Task: estimate the vdW-DF-cx result for Cs₄Au₃ [R3̄m].
Answer: calculated bandgap 0.00 eV

Q: What does DFT (r2SCAN) give for BaSc₂In₂O [P4/mmm]?
A: The calculated bandgap is 0.00 eV.

Task: estimate the hybrid DFT (HSE06) result for Cs4Rb10Si4Te3F24 [R-3m].
Answer: calculated bandgap 2.95 eV

Q: What does hybrid DFT (HSE06) give for Na2Li9MgV11SiO36 [P1]?
A: The calculated bandgap is 4.21 eV.

Q: What does r²SCAN+rVV10 give for MoAs₂₃Te₂₄Se₂₄ [P1]?
A: The calculated bandgap is 0.56 eV.

Task: estimate the hybrid DFT (HSE06) result for BaZnO₂ [P3₁21].
Answer: calculated bandgap 3.93 eV

Task: estimate the hybrid DFT (HSE06) result for PbBi₄Si₅O₁₈ [Pm].
Answer: calculated bandgap 3.27 eV

Q: What does hybrid DFT (HSE06) give for Na2ThOs4Si2P2 [I4/mmm]?
A: The calculated bandgap is 0.00 eV.